Computed values

one Ta atom on a free-standing trigonal-prismatic (1H) NbS2 monolayer missing one S atom from its upper face, adatom arriving from the upper side, at its relaxed position | rev-vdW-DF2 | Bader partial charge of tantalum 0.77 e | local magnetic moment on the Ta atom from Hirshfeld partitioning 0.00 μ_B | total magnetisation 0 μ_B | shortest Ta–S interatomic distance 2.36 Å | shortest Ta–Nb interatomic distance 2.67 Å
SiH3OC(CH3)(CHC(CH3)(O))_ads → acac_ads + SiH3_ads on PtSi(011) (Si termination, b < a < c), acac: acetylacetonate | optB88-vdW//rev-vdW-DF2 (remark: the same calculation in rev-vdW-DF2 missed its lab check; the saddle is mainly another motion than the bond's breaking) | transition-state energy referenced to the vapor-phase reactant -1.49 eV
GaN, interstitial oxygen (O(i)), charge state q = 0 | hybrid DFT (HSE06) | distance between O and its 2nd closest neighboring N atom 2.44 Å | O–N stretching force constant for the 2nd nearest N atom 4.3 eV/Å²
cyclo[CH2CH2CHCHCH] adsorbed on Al-terminated γ-TiAl(110) | optB88-vdW//rev-vdW-DF2 (remark: the same calculation in rev-vdW-DF2 missed its lab check) | formation energy referenced to gas-phase CH4 and H2 4.71 eV
rutile cell of 8 TiO2 formula units in which hafnium replaces 3 of the titanium atoms, 1 SQS, σij = 0, SG Imm2, ideal rutile axes, a ≤ b | r²SCAN+rVV10 (remark: not checked against measurements) | unit cell parameter a 4.692 Å | lattice constant b 4.692 Å | unit cell parameter c 3.053 Å | cell volume per formula unit 33.59 Å^3 | greatest deviation of any interaxial angle from 90° 0.8 °
am-SiO2 with a surface OH concentration of 4.1 per nm², O atom (in C4H11O2Si; bonded to H and Si; accepting an H bond from O, donating an H bond to O) of the adsorbed product of the step O-Si(nPr)(OMe)2* + H2O → O-Si(nPr)(OH)(OMe)* + MeOH (earlier: Si(nPr)(OMe)3 binds at O-H and loses OMe as MeOH), 0.69 nm⁻² coverage | r²SCAN+rVV10 (remark: one small patch, and a learned potential made the glass; the surface is metastable, as it has a lower form; the product may have lower forms) | bond length d(O-H) 0.98 Å | bond length d(O-Si) 1.65 Å | acceptor···H separation in the H bond accepted from O–H 1.71 Å | H···A contact length of the donated hydrogen bond (A = O) 1.83 Å | height along the surface normal, measured from the adsorbate-free slab's topmost heavy atom 0.4 Å
CH3C(O)CHC(CH2)O adsorbed on Rh(111) already carrying 23.5 B adatoms per square nanometre, supercell area of 1.57 nm² | RPBE//rev-vdW-DF2 (remark: the same calculation in rev-vdW-DF2 missed its lab check on clean surfaces; the surface itself rearranges; the layer has a lower arrangement that the search missed; the search may have missed a lower arrangement of the layer; the clean surface's cell may differ in width) | weakening of adsorption relative to the clean surface (positive if weaker) -2.23 eV
pristine Ru(0001), NH3 adsorbed on a full inhibitor layer of bis(dimethylamino)dimethylsilane (bound by SiMe2(NMe2)2 → SiC6H17N2* + ½ H2; 1.9 per nm²), surface cell area 1.57 nm² | transition-state theory on rev-vdW-DF2//r²SCAN+rVV10 (remark: r2SCAN+rVV10 missed its lab check on layers' densities and losses; the reference surface relaxed to a lower form) | base-10 logarithm of the rate constant for desorption of the intact molecule in s⁻¹ at 150 °C 12.6
amorphous In-Ga oxide (In:Ga = 1:2), Ga atom (bonded to 5 O; 3.54 Å from the defect) at an O vacancy holding two H (charge +2; as one H on metal and a hydroxyl; the missing O was bonded to 1 In and 2 Ga; nearest metals Ga at 1.8 Å, In at 2.1 Å, Ga at 2.2 Å, In at 3.3 Å and Ga at 3.6 Å) | HSE06 on r²SCAN geometries (remark: such values missed their lab check; a learned potential made the glass; the structure isn't a minimum in HSE06) | ⁷¹Ga quadrupole coupling constant (C_Q) 15.0 MHz
4H-SiC, fluorine–vacancy complex (F(C)–V(Si)), at the h site of C and the k site of Si, spin moment 1 μB in charge state 0 and 0 μB in charge state -1 | HISS (remark: such barriers missed their lab check, and real ones can be far lower) | Eb,n (classical, CC diagram, q = 0 before capture) 0.35 eV | non-radiative electron-capture barrier by Marcus theory, starting from charge state 0 0.36 eV | ΔEb for h⁺ capture (Marcus), initial charge state -1 2.02 eV
Co(PF3)2(a) → Co(PF3)(a) + PF3(a) on the cobalt (0001) surface | rev-vdW-DF2 (remark: the saddle is mainly another motion than the bond's breaking; further bonds break past the saddle) | Co-P bond length in the transition state (breaking bond) 2.86 Å | modulus of the imaginary harmonic frequency of the transition structure on a rigid slab 113 cm⁻¹ | q_ads(TS), net Bader charge -0.19 e | zero-point energy correction to the forward activation energy -0.03 eV
one cadmium atom on free-standing graphene with a single carbon vacancy whose 3 rim atoms are replaced by nitrogen | HSE06+rVV10 on r²SCAN+rVV10 geometries (remark: the same calculation in r2SCAN+rVV10 missed its lab check) | E_ads at the most favorable site, referenced to the isolated atom, positive for binding 1.30 eV | penetration transition-state energy vs. free atom 3.47 eV | energy relative to an adatom on the pristine sheet at its deepest site -1.12 eV | energy of the penetration transition state referenced to the adatom on the pristine sheet 3.64 eV